Calculated properties

| Compound | System | Method | Remark | Result |
|---|---|---|---|---|
| TiAl(101) bonded to Ta-ended tungsten carbide-structured TaN(10$\bar{1}$2) | - | r2SCAN+rVV10 | this method failed its lab check | reversible work per unit area to separate the interface into two free surfaces 3.37 J m-2; W$_{adh}$ (upper limit 2 × metal surface energy) 3.37 J m-2; contact angle θ 50 degrees |
| monoclinic Ti$_8$Se$_3$(20$\bar{1}$) on orthorhombic Nb$_3$B$_4$(001) | - | r2SCAN+rVV10 | - | work per unit area to separate the interface into two free surfaces 4.60 J m-2; shortest distance across the interface 2.33 Å; CPD -0.32 eV |
| bilayer PbF$_4$ | - | r2SCAN+rVV10 | - | energy per unit area required to separate the layers 0.425 J m-2; shear stiffness K$_s$ 35.3 GPa/nm; vdW gap between facing atomic planes -0.095 Å |
| KTaO3/PbTiO3 on Ba0.5Pb0.5Sn0.5Ti0.5O3(001) | - | a dielectric-dependent hybrid with spin–orbit coupling | this method failed a lab check: barrier for electrons | electron barrier from the first layer into the second layer -0.219 eV |
| anti-Ruddlesden–Popper Ca$_4$Bi$_2$O(001)/cubic SrN$_2$O$_6$(100) interface | - | r2SCAN+rVV10 with HSE06 band edges | - | hole barrier from the film into the substrate 5.47 eV; electron barrier from the substrate into the film 0.61 eV |
| 2D heterostructure SbI$_3$/GaSe | - | r2SCAN+rVV10 with HSE06 band edges | this method failed a lab check: barrier for holes | hole barrier from the bottom layer into the top layer 0.108 eV |
| P212121 BaGeO3(001) on I41/amd TiO2(101) | - | r2SCAN+rVV10 with HSE06 band edges | - | hole barrier from the film into the substrate 0.05 eV; electron barrier from the substrate into the film 1.96 eV |
| crystalline OsTa gate on a-Al$_2$O$_3$, interfacial oxygen 2 nm⁻² | - | DFT-r2SCAN | a learned potential made the glass; this method failed its lab check | gate electrode EWF 4.343 eV |
| C2/m Pt3Si(10-1) on P42/mnm RuO2(100) | - | r2SCAN+rVV10 | - | work per unit area to separate the interface into two free surfaces 2.09 J m-2; shortest distance across the interface 1.65 Å; CPD -0.68 eV |
| Bi substituting for Si at the NiSi$_2$(110)/Si(110) interface | incorporated dose: 1.59x10^14 at/cm2 | DFT-HSE06 | an idealized interface; the same calculation in r2SCAN failed its lab check | Schottky barrier height for electrons 0.36 eV; p-type Schottky barrier height 0.79 eV |
| P42/ncm AuBr(001) on P63/mmc CaIn2P2(10-10) | - | r2SCAN+rVV10 with HSE06 band edges | - | hole barrier from the film into the substrate -0.92 eV; electron barrier from the substrate into the film 0.44 eV |
| hexagonal CaAgP(10$\bar{1}$0)/cubic GaAs(111)B interface | - | r2SCAN+rVV10 with HSE06 band edges | - | hole barrier from the film into the substrate 0.39 eV; electron barrier from the substrate into the film -0.77 eV |
| I4/mmm WSi2(001) on Fm-3m NaBr(100) | - | r2SCAN+rVV10 | this method failed a lab check: work of separation | work per unit area to separate the interface into two free surfaces 0.32 J m-2 |
| pyrite-type PdSb$_2$(110) on cubic TbHg(110) | - | r2SCAN+rVV10 | - | work per unit area to separate the interface into two free surfaces 2.46 J m-2; shortest distance across the interface 2.88 Å; CPD 0.79 eV |
| hexagonal NbAu$_2$(10$\bar{1}$1) on rhombohedral B(11$\bar{2}$0) | - | r2SCAN+rVV10 with HSE06 band edges | this method failed a lab check: a barrier's change between two metals on one substrate | n-type Schottky barrier height 2.14 eV; p-type Schottky barrier height -0.09 eV |
| tetragonal CuAl$_2$(110) on trigonal SiO$_2$(01$\bar{1}$1) | - | r2SCAN+rVV10 with HSE06 band edges | this method failed a lab check: a barrier's change between two metals on one substrate | n-type Schottky barrier height 3.02 eV; p-type Schottky barrier height 4.85 eV |